DFT results

r2SCAN+D3(BJ) run on In₄PbGe₃Te₄ [Pm] finished: energy of mixing from InGeTe and InPbTe in the R-3m structure = -3.320 meV/atom